Calculated properties

Pb2B2O5 [P1], O vacancy, site 1a at 0.9 0.43 0.41, in the growth that favours it most by r²SCAN with HSE06 band edges (remark: further charges may be stable) -> defect formation energy E^f for a mid-gap Fermi level 0.14 eV
diyttrium triselenide [Fddd], lithium in an interstitial position, in the growth that favours it most by r²SCAN+rVV10 with HSE06 band edges -> defect formation energy E^f for a mid-gap Fermi level -1.05 eV
CuHoS2 [Pnma], fluorine incorporated on the sulfur sublattice, site 4c at 0.3 0.25 0.26, in the growth that favours it most by r²SCAN with HSE06 band edges -> defect formation energy E^f for a mid-gap Fermi level 1.57 eV
Ti3O3N2 [Cmcm], O vacancy, site 8f at 0 0.04 0.12, in equilibrium with the phases into which the crystal would decompose by r²SCAN with HSE06 band edges (remark: further charges may be stable) -> defect formation energy E^f for a mid-gap Fermi level 0.43 eV
GaNdBaO4 [P212121], hydrogen in an interstitial position, in the growth that favours it most by r²SCAN with HSE06 band edges -> defect formation energy E^f for a mid-gap Fermi level 1.04 eV
CdHgTeSe [R3m], tellurium-on-selenium antisite defect, in the growth that favours it most by r²SCAN+rVV10 with HSE06 band edges (remark: Its formation energy is below zero at every Fermi level, so either the crystal takes up this defect in bulk, or a competing phase that would limit it isn't listed) -> defect formation energy E^f for a mid-gap Fermi level -0.22 eV
Cu2ZnSnSe3S [P1], Se vacancy, site 1a at 0.91 0.85 0.25, in the growth that favours it most by r²SCAN with HSE06 band edges (remark: further charges may be stable) -> defect formation energy E^f for a mid-gap Fermi level 1.26 eV
4H-carborundum, chromium incorporated on the carbon sublattice, site 2a at 0 0 0.19, in the growth that favours it most by r²SCAN with HSE06 band edges (remark: further charges may be stable) -> defect formation energy E^f for a mid-gap Fermi level 6.23 eV
magnesium ditantalate [P42/mnm], nitrogen incorporated on the oxygen sublattice, site 4f at 0.31 0.31 0, in the growth that favours it most by r²SCAN with HSE06 band edges (remark: further charges may be stable) -> defect formation energy E^f for a mid-gap Fermi level 1.69 eV
Ag2In2Te3S [C2], Ag vacancy, in the growth that favours it most by r²SCAN+rVV10 with HSE06 band edges -> defect formation energy E^f for a mid-gap Fermi level 0.28 eV
Ga5Bi3O12 [Ia-3d], bismuth-on-gallium antisite defect, site 16a at 0 0 0, in the growth that favours it most by r²SCAN with HSE06 band edges (remark: further charges may be stable) -> defect formation energy E^f for a mid-gap Fermi level 1.24 eV
MgLi2Si [P-43m], boron incorporated on the silicon sublattice, in the growth that favours it most by r²SCAN with HSE06 band edges -> defect formation energy E^f for a mid-gap Fermi level 1.82 eV